Calculated properties

Crystal	Symmetry	System	Theory	Remark	Result
KScSiO4	P63	on the lattice of KAlSiO4	WC	-	orientationally averaged effective hole mass (harmonic average) 2.788 m0
ordered W0.75Mo0.25Se3	P4	-	DFT-PBEsol	-	orientationally averaged effective hole mass (harmonic average) 0.603 m0
Sc3Ga2Al3N8	Pm	-	DFT (LDA)	doubtful	orientationally averaged effective hole mass (harmonic average) 4.247 m0
2H-CuGaO2	-	under biaxial strain of +1% in the (11-20) plane	DFT (LDA)	doubtful	orientationally averaged effective hole mass (harmonic average) 2.948 m0
In2AlP2As	P3m1	-	DFT-PBE	-	orientationally averaged effective hole mass (harmonic average) 0.149 m0; arithmetic mean of the Voigt and Reuss shear moduli 33.72 GPa; E_Hill 85.62 GPa; elastic stiffness coefficient c11 113.5 GPa; elastic stiffness coefficient c12 39.68 GPa
HfZr2SiO8	Amm2	-	DFT-PBEsol	doubtful	orientationally averaged effective hole mass (harmonic average) 2.316 m0
LiCO2	P21/c	-	DFT-PBEsol	-	orientationally averaged effective hole mass (harmonic average) 1.756 m0
LuYAl2O6	P4/mmm	-	optB88-vdW	-	orientationally averaged effective hole mass (harmonic average) 0.753 m0